Computed values

an interstitial F solute at the symmetric Σ5 (310) grain boundary with tilt axis [001] in CsCl-structure NiAl (1.29 at/nm² of solute) was studied in r2SCAN (remark: not checked against measurements), where its segregation energy at the most favourable site relative to the corresponding bulk NiAl site, negative if bound equals -2.26 eV.